NiAg2Cu4 (I4mm) was studied in GGA-PBEsol, where its computed VBM–CBM gap equals 0.0 eV.
Within r²SCAN, W incorporated on the Sn sublattice (WSn) in A15 Mo3Sn (Pm-3n) (substitution level 1/8) is found to have a N(E) within ~0.4 eV of E_F of 0.626 states/eV per atom.
the Nb5WMn4 (101) surface (P4/mmm) (slab thickness = 12.0 Å) was studied in r²SCAN, where its net magnetic moment μ equals 0.4 μB per atom.
Within r²SCAN, Na2NiPbO4 (P2/m) is found to have a ΔH_f of -1.4 eV atom⁻¹.
AgAu3Al2 (Amm2) was studied in GGA-PBEsol (remark: doubtful: the cell and its end members may not have kept one structure), where its excess enthalpy over a mechanical mixture of I4/mmm Au2Al and I4/mmm Ag2Al equals -17.99 meV per atom.
Rb2LiCrI6 (P-3m1) was studied in HISS, where its computed VBM–CBM gap equals 2.2 eV.
Fe incorporated on the Ti sublattice (FeTi) in TiCu2Al (Fm-3m) (substitution level 1/8) was studied in OFR2 (remark: doubtful: it includes the strain energy of another functional's geometry), where its substitution energy equals 1.4 eV.
Within GGA-PBEsol, SrPt4P6 (C2/c) is found to have a ΔH_f of -0.9 eV atom⁻¹.
Within HSE, Pb substituting for Tl in PdTl2F6 (P-3m1) (1 in 6) (remark: doubtful: the result may have an error that comes from the set-up or the analysis) is found to have an avg. dopant–NN distance (12 neighbors) of 2.869 Å.
Mg2Sc3Hf (P4/mmm) was studied in r²SCAN, where its bulk modulus equals 58 GPa.
Within rev-vdW-DF2, the Ba2Cu4Zn5 (100) surface (C2/m) (slab thickness = 15.3 Å) is found to have a N(E) within ~0.2 eV of E_F of 0.465 states/eV per atom.
Within BEEF-vdW, ordered LaAs0.5Sb0.5 (C2/m) is found to have a N(E) within ~0.4 eV of E_F of 0.181 states/eV per atom.
Within r²SCAN, the ordered Mg0.5Zn0.5Sc (110) surface (P4/mmm) (slab thickness = 4.7 Å) is found to have a surface energy per unit area of 1.2 J/m².
Within r²SCAN, the (110) surface of Pd5Ni (P4/mmm) (7.7 Å film) is found to have a surface energy per unit area of 1.8 J/m².
A neutral missing Cl atom (VCl) in a sheet of AgBrCl (cell size N_atoms = 36) was studied in GGA-PBEsol (remark: doubtful), where its electron work function equals 6.2 eV.
Within HSE, RuWO5 (Amm2) is found to have a N(E) within ~0.2 eV of E_F of 0.166 states/eV per atom.
NiAu4 (I4/m) was studied in r²SCAN, where its ΔH_f equals 0.1 eV atom⁻¹.
Within r2SCAN+rVV10+SOC, the FrAgF5 (100) surface (C2/m) (slab thickness = 13.3 Å) (remark: doubtful: it includes the strain energy of another functional's geometry) is found to have a surface energy per unit area of 0.2 J/m².
Within GGA-PBEsol, the ZnSnAsSb (010) surface (Cc) (slab thickness = 4.3 Å) is found to have a conduction band minimum below the vacuum level of 4.3 eV.
Within GGA-PBEsol, a neutral missing Sb atom (VSb) in KSb4F13 (I-4) (cell size N_atoms = 36) is found to have a net spin magnetisation per cell of 1 μ_B and a largest atomic spin magnetic moment of 0.174 μ_B.
Y2CuZn4Ga3 (P-4m2) was studied in r²SCAN, where its mean atomic volume equals 18 Å3/atom.
Within PET-OMAD-S (machine-learned potential), the SrZnCl4 (001) surface (I41/a) (slab thickness = 3.6 Å) is found to have a surface energy per unit area of 0.2 J/m².
CuAlSeS (Cc) was studied in HSE, where its conduction-band effective mass equals 0.20 mₑ.
Within r2SCAN+D4, a neutral missing Se atom (VSe) (site 1 of 4) in ordered Cd0.75Hg0.25Se (Pm) (32-atom cell, chemical potentials of the pure elements) (remark: doubtful: it includes the strain energy of another functional's geometry) is found to have an E_f of 2.2 eV.